DFT results

crystal	case	method	remark	result
reaction MoO(acac)2(OH)* → MoO2(acac)2* + H* on Mo(110)	acac: acetylacetonate	r2SCAN+rVV10//rev-vdW-DF2	this method puts whole depositions too far uphill	reaction energy (each species adsorbed separately) -0.09 eV
SiO₂ (amorphous)	reaction Si-O + HCl → Si-Cl + H-O of one molecule with one Si-O bond, representative scissile bond of 1.61 Å, attacked Si center 4-fold coordinated by O, departing O 2-fold by Si with a bond angle of 158°	r2SCAN+rVV10	this method missed its lab check on reaction energies; a learned potential made the glass	reaction energy (from the free gas and the empty glass, negative if favourable) 1.03 eV
Nb(CH₃)₃Cl₂(ads) → Nb(CH₂)(CH₃)₂Cl₂(ads) + H(ads) on Si-terminated NbSi₂(101̄2)	-	optB88-vdW//rev-vdW-DF2	this method puts whole depositions too far uphill; a bond is so stretched that an adsorbate may be little more than its pieces	reaction energy (each species adsorbed separately) -0.72 eV
the reaction Ta(NH3)I4* → Ta(NH2)(HI)I3* on N-terminated ε-TaN(10-11)	-	optB88-vdW//rev-vdW-DF2	this method puts whole depositions too far uphill	reaction energy (each species adsorbed separately) 1.15 eV
otherwise hydrogen-covered silicon (001)-(2×1) surface with a germanium top layer	reaction SiHCl* → Si* + HCl(g) (elimination from an adsorbed fragment; the group's Cl leaves with one of its own H atoms) bridging the two atoms of one dimer (Ge and Ge), 2.36 nm² simulation cell	HSE06-D3(BJ)//r2SCAN+rVV10 with a CCSD(T) cluster correction	not checked against measurements	reaction energy (to the separated products) 2.23 eV; reaction energy (to the adsorbed products, before desorption) 2.11 eV; desorption energy of the gaseous product 0.12 eV
MoO₂(NH)Cl* → MoO₂Cl* + NH* on the Mo/N-terminated β-Mo₂N(001) surface	-	r2SCAN+rVV10//rev-vdW-DF2	this method puts whole depositions too far uphill; the program warned about an electronic state	reaction energy (each species adsorbed separately) 0.25 eV
the reaction cyclo[CCCCHCH]* → CCHCHCC* on Ru(10-15)	-	RPBE//rev-vdW-DF2	not checked against measurements	reaction energy (each species adsorbed separately) -1.08 eV
CH₃CHCH₃(ads) → CH₃CHCH₂(ads) + H(ads) on Al-terminated Al₃Ti(110)	-	r2SCAN+rVV10//rev-vdW-DF2	not checked against measurements	reaction energy (each species adsorbed separately) 0.53 eV
otherwise uncovered silicon (001) surface with 2×1 periodicity	reaction SiHCl* → Si* + HCl(g) (elimination from an adsorbed fragment; the group's Cl leaves with one of its own H atoms) bridging neighbouring atoms of two dimers in one row (Si and Si), 2.36 nm² simulation cell	r2SCAN+rVV10	not checked against measurements; a state with two lone dangling bonds may have a lower, spin-polarized form	reaction energy (to the separated products) 2.11 eV
surface reaction cyclo[CCCHCHCHCH](ads) → cyclo[CCCCHCHCH](ads) + H(ads) on tetragonal WSi₂(112) (Si termination)	-	rev-vdW-DF2	not checked against measurements	reaction energy (each species adsorbed separately) -0.28 eV
the reaction CH2CH* → CH2C* + H* on Al/Ni-terminated NiAl(110)	-	r2SCAN+rVV10//rev-vdW-DF2	not checked against measurements	reaction energy (each species adsorbed separately) -0.11 eV
SiCl₃CH₃(ads) → SiCl₂CH₃(ads) + Cl(ads) on Si-terminated Mo₃Si(110)	-	rev-vdW-DF2	not checked against measurements	reaction energy (each species adsorbed separately) -0.89 eV
clean tungsten (110) surface	reaction HfCp(NMe2)3 → C11H22HfN3* + H* (by C-H scission; HfCp(NMe2)3 = (cyclopentadienyl)tris(dimethylamido)hafnium) at a full inhibitor layer of thiophene (bound by thiophene → C4H4S*; 2.7 per nm²), 1.48 nm² periodic slab model	rev-vdW-DF2//r2SCAN+rVV10	not checked against measurements; a product has no bond to the surface, and might desorb	reaction energy (from the separated reactants to the adsorbed products) 0.00 eV
H₂* + Cl* → HCl* + H* on an Ni/Si-terminated NiSi(111) slab	-	optB88-vdW//rev-vdW-DF2	not checked against measurements	reaction energy (each species adsorbed separately) 0.78 eV
reaction CoCp(CO)* → Co(Cp)* + CO* on Co/Si-terminated CoSi2(110)	-	optB88-vdW//rev-vdW-DF2	this method puts whole depositions too far uphill	reaction energy (each species adsorbed separately) -0.33 eV
surface-fluorinated rutile SnO₂(110) with F coverages of 4.7 nm⁻² (terminal) and 4.7 nm⁻² (bridging)	etch step *SnF + HCl(g) → *SnF-Cl + H (on 1 F) (HCl splitting its H-Cl bond), in-plane supercell area: 1.29 nm2	rev-vdW-DF2//r2SCAN+rVV10	not checked against measurements; other bonds change too; sensitive to the slab's thickness; the product isn't quite the equation's	reaction energy (from the separated reactants to the product) 0.34 eV